SiCl2 adsorbed on fluorinated monoclinic HfO2(-111), with 18.3 F per nm², coverage 0.76 per nm², intact
functional: ωB97M-V//r2SCAN+rVV10
remark: not checked against measurements; the surface is metastable, as it has a lower form
adsorption energy (negative if bound): -0.59 eV

adsorbed SiH₂Cl₂ on a bare β-Ga₂O₃ (010) surface, coverage 0.73 per nm², intact
functional: r2SCAN+rVV10
remark: not checked against measurements; the surface is metastable, as it has a lower form; at best metastable, as a reacted form is lower in r2SCAN+rVV10
adsorption energy (negative if bound): -2.14 eV

GeMe4 adsorbed on α-cristobalite SiO2(101) with 4.9 single silanols per nm², coverage 0.61 per nm², intact
functional: ωB97M-V//r2SCAN+rVV10
remark: the same calculation in r2SCAN+rVV10 missed its lab check
adsorption energy (negative if bound): -0.46 eV

AlCl₃/monoclinic ZrO₂(1̄11) adsorption system, bare surface, coverage 0.75 per nm², intact
functional: ωB97M-V//r2SCAN+rVV10
remark: not checked against measurements; counts from the monomer, though the vapour can be largely dimers; at best metastable, as a reacted form is lower in r2SCAN+rVV10
adsorption energy (negative if bound): -3.61 eV